Simulation summary

Task: estimate the DD-r2SCANH result for Ca2TeF2 (P-3m1, No. 164).
Answer: computed lowest direct band-gap energy E_dir 3.292 eV

Q: What does r2SCAN give for Zr3TaGa2 (P-3m1, No. 164)?
A: The ΔEf is -0.44 eV per atom.

Task: estimate the r2SCAN-L result for Ti2Co (I4/mmm, No. 139) (+1.2% axial strain in the [110] direction).
Answer: DOS within ~0.2 eV of EF 0.787 states/eV per atom, average band velocity magnitude at EF 3.309 10⁵ m/s, spin polarization near EF -1.91 % and largest local spin magnetic moment μ_spin 0.802 Bohr magnetons

Q: What does MACE-MPA-0 (machine-learned potential) give for Ti3Rh5Al4 (Pmm2, No. 25)?
A: The cell volume per atom is 14.5 Å³/atom.

Task: estimate the r2SCAN result for Sr2La2NiW2O12 (R-3m, No. 166) (at 10 GPa).
Answer: cell volume per atom 11.8 Å³/atom

Q: What does PET-OMAD-S (machine-learned potential) give for Si7Ge5 (Cm, No. 8)?
A: The ΔEf is 0.20 eV per atom.

Q: What does OFR2 give for CaOsN3 (Cmcm, No. 63)?
A: The computed band gap is 0.00 eV.

Task: estimate the r2SCAN result for ordered ReSe1.25Te0.75 (P3m1, No. 156).
Answer: DOS within ~0.4 eV of EF 0.789 states/eV per atom